DFT results

Task: estimate the LDA result for MgGeO$_3$ (R$\bar{3}$, no. 148) (at the lattice parameters of MgSiO$_3$).
Answer: lowest zone-center optical phonon frequency (negative if imaginary) 223.4 1/cm, average ε$_∞$ 3.402, n$_∞$ (orientational average) 1.844 and n$_e$ − n$_o$ -0.056
Experiment gives unstrained MgGeO3 (phase not stated) a refractive index of 1.755 (at 589 nm, middle principal value).

Q: What does Stillinger-Weber (force field) give for an ultrathin sheet of WSe$_2$ (-0.5% equibiaxial in-plane strain)?
A: The lowest zone-center optical phonon frequency (negative if imaginary) is 173.6 1/cm.

Task: estimate the MACE-MPA-0+D3(BJ) (machine-learned potential) result for In$_2$Ga$_2$AlSb$_5$ (R3m, no. 160) (-0.75% (0001) biaxial strain).
Answer: lowest zone-center optical phonon frequency (negative if imaginary) 25.97 1/cm

Task: estimate the PET-OMat-S (machine-learned potential) result for Ga2B2N3As (Pmm2).
Answer: lowest zone-center optical phonon frequency (negative if imaginary) -63.69 1/cm